Compound; Space group; System; Method; Remark; Result
NiPbF6; R-3, no. 148; -; PBEsol+DMFT; -; "largest lasting moment of a d shell in the paramagnet 1.906 μB; largest instantaneous moment of a d shell 1.932 μB"
ZrTi2S; Cmcm, no. 63; -; PBEsol+DMFT; -; "largest lasting moment of a d shell in the paramagnet 0.168 μB; largest instantaneous moment of a d shell 1.643 μB; mass enhancement of the quasiparticles 1.175"
Co3PdTe8; C2/m, no. 12; uniaxial strain ε = -1.6% along [010]; PBEsol+DMFT; -; "largest lasting moment of a d shell in the paramagnet 0.081 μB; largest instantaneous moment of a d shell 1.335 μB; mass enhancement of the quasiparticles 1.118"
Ta4Co3Ir3Al6; C2; -; PBEsol+DMFT; -; "largest lasting moment of a d shell in the paramagnet 0.553 μB; largest instantaneous moment of a d shell 1.538 μB; mass enhancement of the quasiparticles 1.382"
Co; P4132; -3.6% biaxial strain in the (001) plane; PBEsol+DMFT; -; "largest lasting moment of a d shell in the paramagnet 0.740 μB; largest instantaneous moment of a d shell 1.603 μB; mass enhancement of the quasiparticles 2.044"
MnFeGe2; P4/mmm, no. 123; -2.25% (100) biaxial strain, out-of-plane dimension fixed; PBEsol+DMFT; -; "largest lasting moment of a d shell in the paramagnet 0.578 μB; largest instantaneous moment of a d shell 1.961 μB; mass enhancement of the quasiparticles 1.553"
BaZrPd2Sb2; P-3m1, no. 164; -; PBEsol+DMFT; -; "largest lasting moment of a d shell in the paramagnet 0.007 μB; largest instantaneous moment of a d shell 0.692 μB; mass enhancement of the quasiparticles 1.007"
VHg; P21/m, no. 11; -; PBEsol+DMFT; -; "largest lasting moment of a d shell in the paramagnet 0.552 μB; largest instantaneous moment of a d shell 2.014 μB; mass enhancement of the quasiparticles 1.550"
Co4CO; Fdd2, no. 43; in the unit cell of Co4CN; PBEsol+DMFT; -; "largest lasting moment of a d shell in the paramagnet 0.596 μB; largest instantaneous moment of a d shell 1.599 μB; mass enhancement of the quasiparticles 1.863"
Ti2MnIn; P4/mmm, no. 123; at p = 8 GPa; PBEsol+DMFT; -; "largest lasting moment of a d shell in the paramagnet 0.092 μB; largest instantaneous moment of a d shell 1.805 μB; mass enhancement of the quasiparticles 1.202"
Pd12Ag3Sn; P4/mmm, no. 123; -; PBEsol+DMFT; -; "largest lasting moment of a d shell in the paramagnet 0.105 μB; largest instantaneous moment of a d shell 0.681 μB; mass enhancement of the quasiparticles 1.135"
Sr2CuFeO3Se; P4/nmm, no. 129; -; PBEsol+DMFT; -; "largest lasting moment of a d shell in the paramagnet 4.635 μB; largest instantaneous moment of a d shell 4.669 μB"
PtNi7; P-6m2, no. 187; uniaxial strain ε = +1% along [11-20]; PBEsol+DMFT; -; "largest lasting moment of a d shell in the paramagnet 0.436 μB; largest instantaneous moment of a d shell 1.050 μB; mass enhancement of the quasiparticles 2.247"
MnAu5Al; P4/mmm; -; PBEsol+DMFT; -; "largest lasting moment of a d shell in the paramagnet 3.895 μB; largest instantaneous moment of a d shell 3.964 μB"
VNi2Se6; C2/m, no. 12; -; PBEsol+DMFT; -; "largest lasting moment of a d shell in the paramagnet 1.276 μB; largest instantaneous moment of a d shell 2.101 μB; mass enhancement of the quasiparticles 2.041"
VSn2Pt2S10; P-3m1, no. 164; -; PBEsol+DMFT; -; "largest lasting moment of a d shell in the paramagnet 1.268 μB; largest instantaneous moment of a d shell 2.069 μB; mass enhancement of the quasiparticles 2.145"
CrPt6Cu; Fm-3m, no. 225; at p = 6 GPa; PBEsol+DMFT; -; "largest lasting moment of a d shell in the paramagnet 3.283 μB; largest instantaneous moment of a d shell 3.585 μB"
Ti2Zr2O; P4/mmm, no. 123; -1.6% isotropic strain within the (110) plane; PBEsol+DMFT; -; "largest lasting moment of a d shell in the paramagnet 0.296 μB; largest instantaneous moment of a d shell 1.673 μB; mass enhancement of the quasiparticles 1.210"
B2 TiRu; -; -; PBEsol+DMFT; -; "largest lasting moment of a d shell in the paramagnet 0.007 μB; largest instantaneous moment of a d shell 1.559 μB; mass enhancement of the quasiparticles 1.114"
D022 vanadium trialuminide; -; shear strain of +3.6% between the [100] and [001] directions; PBEsol+DMFT; -; "largest lasting moment of a d shell in the paramagnet 0.150 μB; largest instantaneous moment of a d shell 1.845 μB; mass enhancement of the quasiparticles 1.255"
Ti2Si3C5; I-4m2, no. 119; in the unit cell of Hf2Si3C5; PBEsol+DMFT; -; "largest lasting moment of a d shell in the paramagnet 0.060 μB; largest instantaneous moment of a d shell 1.453 μB"
Ag2CrGaO4; C2/m, no. 12; -; PBEsol+DMFT; -; "largest lasting moment of a d shell in the paramagnet 2.904 μB; largest instantaneous moment of a d shell 3.050 μB"
AgCo4; I4/m, no. 87; +3% (001) biaxial strain, out-of-plane dimension fixed; PBEsol+DMFT; -; "largest lasting moment of a d shell in the paramagnet 1.153 μB; largest instantaneous moment of a d shell 1.722 μB; mass enhancement of the quasiparticles 3.287"
ordered W0.5Mo0.5Se0.25Te1.75; P3m1, no. 156; -; PBEsol+DMFT; -; "largest lasting moment of a d shell in the paramagnet 0.020 μB; largest instantaneous moment of a d shell 1.795 μB"
MnNi6Zn; P-6m2; -; PBEsol+DMFT; -; "largest lasting moment of a d shell in the paramagnet 3.465 μB; largest instantaneous moment of a d shell 3.641 μB"
VHfTaSe6; R3; -; PBEsol+DMFT; -; "largest lasting moment of a d shell in the paramagnet 1.847 μB; largest instantaneous moment of a d shell 2.386 μB; mass enhancement of the quasiparticles 3.055"
Y2CoIr2Pd; C2/m; -; PBEsol+DMFT; not the ground state; "largest lasting moment of a d shell in the paramagnet 0.962 μB; largest instantaneous moment of a d shell 1.663 μB; mass enhancement of the quasiparticles 1.958"
ScCo2C; P6222, no. 180; -; PBEsol+DMFT; -; "largest lasting moment of a d shell in the paramagnet 0.201 μB; largest instantaneous moment of a d shell 1.425 μB; mass enhancement of the quasiparticles 1.399"
Nb4TaC5; I4/m; -; PBEsol+DMFT; -; "largest lasting moment of a d shell in the paramagnet 0.050 μB; largest instantaneous moment of a d shell 1.653 μB; mass enhancement of the quasiparticles 1.049"
Co3Pd2; P4/mmm, no. 123; -; PBEsol+DMFT; -; "largest lasting moment of a d shell in the paramagnet 1.829 μB; largest instantaneous moment of a d shell 1.951 μB"
Mn3Ge; Pm-3m, no. 221; shear strain of +4.5% between the [001] and [110] directions; PBEsol+DMFT; -; "largest lasting moment of a d shell in the paramagnet 1.921 μB; largest instantaneous moment of a d shell 2.608 μB"
Cr5Ge3C; P63/mcm, no. 193; uniaxial strain ε = -3.6% along [0001]; PBEsol+DMFT; -; "largest lasting moment of a d shell in the paramagnet 0.550 μB; largest instantaneous moment of a d shell 1.994 μB; mass enhancement of the quasiparticles 1.504"